Calculated properties

Within HSE06, Li2SrSiO4 in I-42m is found to have a calculated least direct gap of 7.40 eV. Within r2SCAN, trigonal F18 Ga3 K4 Li3 Tl2 in P-3m1 is found to have a depth of the self-trapped hole's level of 2.72 eV and a hole self-trapping energy of 1.14 eV. Within r2SCAN+rVV10, the (10-10) facet of hexagonal Al2Te3 (aluminum telluride) in P61 (remark: may be polar) is found to have a surface energy of 0.56 J/m². In the lab, CdTe (zinc blende, F-43m) shows a band gap of 1.47 eV (298 K). Within HSE06, CdTe in P4/nmm is found to have a calculated band gap of 1.19 eV. monoclinic Rb3LaIrO6 (rubidium lanthanum iridium oxide) in C2 was studied in r2SCAN, where its volume equals 18.0 Å³ per atom. Within HSEsol, orthorhombic Br8 Cl16 Cs7 Li1 Pt4 in Cmm2 is found to have a volume of 31.0 Å³ per atom. trigonal Al2 P2 S1 Zn1 in P3m1 was studied in r2SCAN, where its density equals 2.92 g/cm³, its energy above competing phases equals 2 meV/atom and its cohesive energy equals 3.89 eV/atom. tetragonal Al3F11 (aluminum fluoride) in I41/amd was studied in r2SCAN, where its energy of formation equals -3.32 eV per atom.